Task: estimate the LAK with a full core hole on r2SCAN geometries result for an O atom (neighbours Ga at 1.83 Å (which has 4 O), Ga at 1.92 Å (4 O), In at 2.28 Å (4 O); 2.8 Å from the defect) at an O vacancy (charge 0; the missing O was bonded to 2 In and 2 Ga; nearest metals In at 1.6 Å, Ga at 2.0 Å, Ga at 2.4 Å, In at 2.6 Å and Zn at 2.9 Å) in non-crystalline InGaZnO4 (1 eV broadening applied, energy calibrant: measured ZnO peak) (remark: not checked against measurements; a learned potential made the glass).
Answer: X-ray absorption cross-section σ at O K-edge peak 1 of 3 0.72 Mb, oxygen K-edge photoabsorption cross section at peak 2 of 3 0.78 Mb and absolute height of the 3rd of 3 oxygen K-edge absorption peaks 0.63 Mb